{"formula": "K2GeAs2", "sg": "Ibam", "case": "neutral Li interstitial, 30-atom cell, from the pure elements", "xc": "PBEsol", "defect formation enthalpy ΔHf [eV]": -0.05}
{"formula": "LuTaO4", "sg": "P2/c", "case": "(001) surface, 10.5 Å film", "xc": "PBE", "calculated energy band gap [eV]": 3.49}
{"formula": "tungsten(IV) telluride (WTe2)", "case": "two-dimensional structure", "xc": "LAK", "EA [eV]": 3.24}
{"formula": "HfSnGe2O8", "sg": "I-4", "case": "neutral Sn-on-Ge antisite (site 1 of 2), 24-atom cell, from the pure elements", "xc": "MACE-MPA-0 (machine-learned potential)", "defect formation enthalpy ΔHf [eV]": 0.65}
{"formula": "Mg3Sc", "case": "(111) film, about 8 Å thick", "xc": "revPBE", "DOS near EF (about ±0.2 eV) [states/eV per atom]": 1.003}
{"formula": "corundum-type gallia", "case": "(0001) slab, 6.7 Å thick film", "xc": "LDA", "remark": "doubtful: it includes the strain energy of another functional's geometry", "surface energy γ [J/m^2]": 1.79}
{"formula": "BiInS3 (bismuth indium sulfide)", "sg": "No. 11", "case": "(0 1 0) slab, 7.7 Å thick film", "xc": "optB88-vdW", "ionisation energy [eV]": 5.74}
{"formula": "intermetallic TaNbAl6", "sg": "No. 12", "case": "(0 1 0) slab, 5.7 Å thick film", "xc": "PBEsol", "DOS near EF (about ±0.2 eV) [states/eV per atom]": 0.657}
{"formula": "Ga2SeS", "case": "two-dimensional structure", "xc": "PBE", "a-axis lattice constant [Å]": 3.732, "avg. NN distance rNN [Å]": 2.437, "vertical height h between the lowest and highest atoms [Å]": 4.750, "average distance between Se and its 3 nearest neighbours [Å]": 2.476}
{"formula": "Hf2ZrC3", "sg": "P-3m1", "case": "(10-10) surface, 8.6 Å film", "xc": "WC", "DOS near EF (about ±0.2 eV) [states/eV per atom]": 0.637}
{"formula": "Co2NiSi6 (cobalt nickel silicide)", "sg": "No. 71", "case": "(1 0 0) slab, 3.8 Å thick film", "xc": "PET-OMat-S (machine-learned potential)", "surface energy γ [J/m^2]": 1.52}
{"formula": "intermetallic Pd2Zn", "sg": "No. 62", "case": "(0 1 0) slab, 6.3 Å thick film", "xc": "revPBE", "DOS near EF (about ±0.2 eV) [states/eV per atom]": 0.365}
{"formula": "Al2PAs", "sg": "No. 160", "case": "(11-20) slab, 5.9 Å thick film", "xc": "HSE06", "EA [eV]": 4.97}
{"formula": "rock-salt potassium fluoride", "case": "(1 1 0) slab, 11.3 Å thick film", "xc": "PBEsol", "avg. NN distance rNN [Å]": 2.570, "slab thickness between the outermost nuclei [Å]": 9.220, "min. internuclear distance [Å]": 2.543}
{"formula": "Sn2SiGe3", "sg": "No. 156", "case": "neutral Si-on-Sn antisite (Si_Sn) (site 1 of 4), 36-atom host supercell", "xc": "HSE03", "remark": "doubtful: the step to a band edge, which was taken from another method's bands, may not hold here", "calculated ε(lowest unoccupied) − ε(highest occupied) [eV]": 0.000}
{"formula": "MnVP2 (manganese vanadium phosphide)", "sg": "No. 31", "case": "(0 1 0) slab, 5.3 Å thick film", "xc": "PBEsol", "remark": "doubtful", "avg. NN distance rNN [Å]": 2.310, "slab thickness between the outermost nuclei [Å]": 4.355, "min. internuclear distance [Å]": 2.303}
{"formula": "SnGe2SeTe2", "sg": "P3m1", "case": "(11-20) surface, 4.2 Å film", "xc": "PBEsol", "EA [eV]": 3.95}
{"formula": "GeSi3", "sg": "No. 187", "case": "In dopant on a Si site (In_Si) (next to 1 Ge and 3 Si), 1 out of 24", "xc": "PBEsol", "substitutional energy [eV]": 1.01}
{"formula": "ZnAg3", "sg": "P63/mmc", "case": "(0001) surface, 9.3 Å film", "xc": "WC", "remark": "doubtful: it includes the strain energy of another functional's geometry", "surface energy γ [J/m^2]": 0.98}
{"formula": "matlockite (PbFCl)", "sg": "No. 129", "xc": "PBEsol", "a-axis lattice constant [Å]": 4.061, "unit-cell edge length c [Å]": 7.186, "mass density [g/cc]": 7.331, "avg. NN distance rNN [Å]": 2.698, "min. internuclear distance [Å]": 2.519, "experimental value": "a = 4.106, c = 7.23 Å (matlockite), density 7.05 g/cm³ (matlockite)"}
{"formula": "orthorhombic zinc silicon nitride", "case": "(1 0 0) slab, 10.5 Å thick film", "xc": "r2SCAN", "surface energy γ [J/m^2]": 2.15}
{"formula": "YScCl6 (yttrium scandium chloride)", "sg": "No. 146", "case": "two-dimensional structure, 1-layer-thick film", "xc": "PET-OMAD-S+D3(BJ) (machine-learned potential)", "energy of cleavage [J/m^2]": 0.24}
{"formula": "awaruite (Ni3Fe)", "case": "Zn dopant on a Fe site (Zn_Fe), Zn doping level: 25%", "xc": "SCAN", "DOS near EF (about ±0.4 eV) [states/eV per atom]": 0.529, "degree of spin polarisation around EF [%]": -46.59, "M_tot per cell [μB]": 16.97, "largest local magnetic moment (spin contribution) [μB]": 3.113}
{"formula": "platinum disulphide (PtS2)", "sg": "No. 164", "case": "two-dimensional structure, 1-layer-thick film", "xc": "HSE06", "EA [eV]": 4.31}